Computed values

Cu (111), bare, inhibitor layer of imidazole (bound by imidazole → C3H3N2* + ½ H2), 1.48 nm² supercell by rev-vdW-DF2//r²SCAN+rVV10 (remark: r2SCAN+rVV10 missed its lab check on layers' densities and losses) → incremental reaction energy per molecule from 4 to 4.7 molecules per nm² -0.31 eV, incremental reaction energy per molecule from 4.7 to 5.4 molecules per nm² -0.30 eV, incremental reaction energy per molecule from 5.4 to 6.1 molecules per nm² -0.05 eV, incremental reaction energy per molecule from 6.1 to 6.7 molecules per nm² 1.58 eV